DFT results

At the PBEsol level, Ag4InGa3Sb4 in Pm shows a ⟨d⟩ from the Ga site to its 15 NNs of 3.305 angstrom.